Calculated properties

dissociative electron capture by TaBr to give Ta + Br⁻ in the gas phase was studied in B2GP-PLYP-D3(BJ)//ωB97X-D3(BJ) (remark: not checked against measurements; a ground state's spin is unsure; spin-contaminated; an atom's spin-orbit lowering may be too small), where its thermochemical reaction threshold ΔE(0 K) equals 0.35 eV. the gas-phase dissociative electron attachment e⁻ + CuCl(CNMe) → Cu(CNMe)⁻ (as loosely held pieces) + Cl (CNMe: methyl isocyanide) was studied in ωB97M-V//ωB97X-D3(BJ) (remark: not checked against measurements), where its thermochemical reaction threshold ΔE(0 K) equals 4.37 eV. the gas-phase dissociative ionization e⁻ + SnMe3(NH2) → SnMe3⁺ + NH2 + 2 e⁻ was studied in B2GP-PLYP-D3(BJ)//ωB97X-D3(BJ) (remark: not checked against measurements), where its thermochemical reaction threshold ΔE(0 K) equals 9.56 eV. Within ωB97M-V//ωB97X-D3(BJ), the gas-phase dissociative ionization e⁻ + SiHEt2 → SiHEt⁺ + C2H5 + 2 e⁻ (remark: not checked against measurements) is found to have a thermochemical reaction threshold ΔE(0 K) of 10.50 eV. the gas-phase dissociative ionization e⁻ + BMe2F → BMeF⁺ + CH3 + 2 e⁻ was studied in ωB97M-V//ωB97X-D3(BJ) (remark: not checked against measurements), where its thermochemical reaction threshold ΔE(0 K) equals 11.37 eV. the gas-phase dissociative ionization e⁻ + SnMe2(SiH3) → SnMe2 + SiH3⁺ + 2 e⁻ was studied in B2GP-PLYP-D3(BJ)//ωB97X-D3(BJ) (remark: not checked against measurements), where its thermochemical reaction threshold ΔE(0 K) equals 9.64 eV. the gas-phase ion-pair formation e⁻ + PMe2(iPr) → PMe2⁻ + iPr⁺ + e⁻ was studied in CCSD(T)//ωB97X-D3(BJ) (remark: not checked against measurements), where its thermochemical reaction threshold ΔE(0 K) equals 9.74 eV. the gas-phase dissociative ionization e⁻ + ZnMe(CH2Ph) → ZnMe⁺ + CH2Ph + 2 e⁻ was studied in ωB97M-V//ωB97X-D3(BJ) (remark: not checked against measurements), where its thermochemical reaction threshold ΔE(0 K) equals 9.88 eV.